Mo (Im$\bar{3}$m), pair of Ru atoms, each substituting for Mo,, 108-site supercell, 4.44 Å apart, on lattice sites 4.46 Å apart, sharing 2 host neighbours
functional: PBEsol on rescaled r²SCAN geometries
remark: the same calculation in r2SCAN missed its lab check on indium's pairs in Cu and Ag
E$_{bind}$ (> 0 attractive, < 0 repulsive): -0.036 eV

NiSi (Pnma), Pt-C complex (substitutional Pt and off-center substitutional C on two Ni sites), MnP type structure, 96-site supercell, 3.37 Å apart, on lattice sites 2.69 Å apart, sharing 1 host neighbour, C beside 4 Si and 1 Ni
functional: PBEsol on rescaled r²SCAN geometries
remark: not checked against measurements; may include binding to the vacancy beside C; the interaction reaches far, so further shells and periodic images may matter
E$_{bind}$ (> 0 attractive, < 0 repulsive): -0.088 eV

Cu (Fm$\bar{3}$m), substitutional Mn-S pair (both on Cu sites), 108-site supercell, 4.43 Å apart, on lattice sites 4.37 Å apart, sharing 2 host neighbours
functional: RPBE on rescaled r²SCAN geometries
remark: the same calculation in r2SCAN missed its lab check on indium's pairs in Cu and Ag
E$_{bind}$ (> 0 attractive, < 0 repulsive): 0.024 eV

Al (Fm$\bar{3}$m), pair of substitutional titanium (replacing aluminum) and interstitial hydrogen atoms, 108-site supercell, 4.32 Å apart, sharing 1 host neighbour, H beside 4 Al
functional: RPBE on rescaled r²SCAN geometries
remark: not checked against measurements; may not be converged with the k-mesh
E$_{bind}$ (> 0 attractive, < 0 repulsive): -0.018 eV

NiAl (Pm$\bar{3}$m), Cu-O complex (substitutional Cu and off-center substitutional O on two Ni sites), CsCl type structure, 108-site supercell
functional: r2SCAN
remark: not checked against measurements; may include binding to the vacancy beside O
E$_{bind}$ for the most energetically favourable geometry found (positive if bound): 0.028 eV

Ru (P6$_{3}$/mmc), pair of boron and oxygen interstitials, 96-site supercell
functional: PBEsol on rescaled r²SCAN geometries
remark: not checked against measurements; may not be converged with the cell's size
E$_{bind}$ for the most energetically favourable geometry found (positive if bound): 0.048 eV